gaseous Ga(allyl)Me⁺, singlet, cation of: (allyl)(methyl)gallium
functional: ωB97X-D3(BJ)
shortest Ga–C bond length (central atom to ligand): 1.910 Å
longest centre–ligand distance r_max(Ga–C): 2.907 Å
C-Ga-allyl angle: 137 degrees